DFT results

ordered Ga0.25Al0.75P in P-43m, no. 215, Y_Al center, chemically ordered alloy / DD-RSH-CAM / distance from the Y atom to its nearest neighbour, P (charge 0) 2.64 Å / displacement of the Y atom from the lattice site (charge 0) 0.03 Å